triclinic Ag3Zn4Al4 (P-1), (100) facet, 9.4 Å thick | HSEsol | work function: 4.36 eV
tetragonal Hf5N4 (I4/m), (100) facet, 10.6 Å thick | HSEsol | work function: 2.76 eV
orthorhombic YScPd (Pnma), (001) facet, 8.3 Å thick | r2SCAN meta-GGA | work function: 2.82 eV
orthorhombic LaNiGe2 (Cmcm), (001) facet, 8.4 Å thick | DFT (PBEsol) | work function: 3.91 eV
tetragonal MnGaAl2 (I4/mmm), (100) facet, 7.5 Å thick | SOGGA (remark: doubtful) | work function: 4.51 eV
monoclinic Ti6CN2O3 (C2/m), (100) facet, 12.8 Å thick | DFT (PBEsol) | work function: 2.37 eV
BaSnBi2, (001) film, about 9 Å thick (on the ordered crystal's own axes), with As for the outermost Bi | DFT (PBEsol) (remark: doubtful: the cells may differ in a second way, such as a distortion that only some of them made, so their differences needn't come from the stated change) | work function: 3.79 eV
HfRhPtIn, (100) surface slab, approx. thickness 8 Å, Pb instead of the outermost In | HSE06 hybrid DFT | work function: 4.32 eV